Computed values

Formula  Case  Method  Remark  Result
amorphous SiO2 with 4.1 OH per nm²  bis(cyclopentadienyl)dimethylhafnium adsorbed on a full inhibitor layer of acetic acid (bound by AcOH + OH* → C2H3O2* + H2O; 3.4 per nm²), less one molecule per cell,, 1.45 nm² cell  transition-state theory on HSE06-D3(BJ)//r²SCAN+rVV10  not checked against measurements; one patch of a glass that a learned potential made; the slab has a lower form; with estimated vibrations  Arrhenius activation energy of molecular desorption (250 °C) 0.74 eV; log10 of the rate constant of molecular desorption in s⁻¹ (150 °C) 9.0; log10 of the rate constant of molecular desorption in s⁻¹ (250 °C) 10.7; log10 of the rate constant of molecular desorption in s⁻¹ (350 °C) 11.8
amorphous HfO2 film surface with an areal OH density of 6.7/nm²  tetrakis(tert-butoxo)hafnium adsorbed on a full inhibitor layer of aniline (bound by aniline + OH* → C6H6N* + H2O; 4.2 per nm²), 1.19 nm² cell  transition-state theory on HSE06-D3(BJ)//r²SCAN+rVV10  not checked against measurements; crowded by its periodic images; one patch of a glass that a learned potential made; with estimated vibrations  Arrhenius activation energy of molecular desorption (250 °C) 0.97 eV; log10 of the rate constant of molecular desorption in s⁻¹ (150 °C) 9.2; log10 of the rate constant of molecular desorption in s⁻¹ (250 °C) 11.5; log10 of the rate constant of molecular desorption in s⁻¹ (350 °C) 13.0
clean W(110) surface  (cyclopentadienyl)tris(dimethylamido)hafnium adsorbed, 1.13 nm² cell  transition-state theory on rev-vdW-DF2//r²SCAN+rVV10  this method missed its lab check on desorption; crowded by its periodic images; the adsorbed molecule has a nearly broken bond  Arrhenius activation energy of molecular desorption (250 °C) 3.56 eV; log10 of the rate constant of molecular desorption in s⁻¹ (150 °C) -20.8; log10 of the rate constant of molecular desorption in s⁻¹ (250 °C) -12.7; log10 of the rate constant of molecular desorption in s⁻¹ (350 °C) -7.2; log10 of the rate constant of molecular desorption in s⁻¹ (450 °C) -3.3
amorphous Al2O3 film surface with an areal OH density of 7.2/nm²  tetrakis(dimethylamido)titanium adsorbed, 1.11 nm² cell  transition-state theory on HSE06-D3(BJ)//r²SCAN+rVV10  not checked against measurements; one patch of a glass that a learned potential made; the slab has a lower form  Arrhenius activation energy of molecular desorption (250 °C) 1.39 eV; log10 of the rate constant of molecular desorption in s⁻¹ (150 °C) 5.7; log10 of the rate constant of molecular desorption in s⁻¹ (250 °C) 8.9; log10 of the rate constant of molecular desorption in s⁻¹ (350 °C) 11.0; log10 of the rate constant of molecular desorption in s⁻¹ (450 °C) 12.6
amorphous Ta2O5 with 4.7 OH per nm², carrying the product of O-H* + Ru(dmbd)(CO)3 → O-Ru(CO)3(dmbd·H)*  H2 adsorbed, 1.27 nm² cell  transition-state theory on optB88-vdW//r²SCAN+rVV10  not checked against measurements; one patch of a glass that a learned potential made; the precursor's own reaction is doubtful; the slab has a lower form  Arrhenius activation energy of molecular desorption (250 °C) 0.06 eV; log10 of the rate constant of molecular desorption in s⁻¹ (150 °C) 11.9; log10 of the rate constant of molecular desorption in s⁻¹ (250 °C) 12.0; log10 of the rate constant of molecular desorption in s⁻¹ (350 °C) 12.1; log10 of the rate constant of molecular desorption in s⁻¹ (450 °C) 12.2
amorphous Si3N4 surface with 4.3 NH2 nm⁻² and 4.3 NH nm⁻²  tetrakis(dimethylamido)molybdenum adsorbed, 1.16 nm² cell  transition-state theory on ωB97M-V//r²SCAN+rVV10  not checked against measurements; one patch of a glass that a learned potential made; the reference surface relaxed to a lower form; the slab has a lower form  Arrhenius activation energy of molecular desorption (250 °C) 0.85 eV; log10 of the rate constant of molecular desorption in s⁻¹ (150 °C) 8.5; log10 of the rate constant of molecular desorption in s⁻¹ (250 °C) 10.4; log10 of the rate constant of molecular desorption in s⁻¹ (350 °C) 11.7; log10 of the rate constant of molecular desorption in s⁻¹ (450 °C) 12.6
clean Ru(0001) surface  tricarbonyl(trimethylenemethane)ruthenium adsorbed on a full inhibitor layer of N,N-dimethylaniline (bound by PhNMe2 → C8H10N* + ½ H2; 1.9 per nm²), 1.57 nm² cell  transition-state theory on optB88-vdW//r²SCAN+rVV10  not checked against measurements; with estimated vibrations  Arrhenius activation energy of molecular desorption (250 °C) 0.56 eV; log10 of the rate constant of molecular desorption in s⁻¹ (150 °C) 10.8; log10 of the rate constant of molecular desorption in s⁻¹ (250 °C) 12.1; log10 of the rate constant of molecular desorption in s⁻¹ (350 °C) 13.0
bare Mo(110)  MoCl5 adsorbed on a full inhibitor layer of pyridine (bound by pyridine → C5H4N* + ½ H2; 4.6 per nm²), less one molecule per cell,, 1.54 nm² cell  transition-state theory on r²SCAN+rVV10  not checked against measurements; the adsorbed precursor is ionized, so this holds only at about one per cell; with estimated vibrations  Arrhenius activation energy of molecular desorption (400 °C) 2.44 eV; log10 of the prefactor of molecular desorption in s⁻¹ (400 °C) 16.8; log10 of the rate constant of molecular desorption in s⁻¹ (250 °C) -6.6; log10 of the rate constant of molecular desorption in s⁻¹ (400 °C) -1.4; log10 of the rate constant of molecular desorption in s⁻¹ (550 °C) 1.9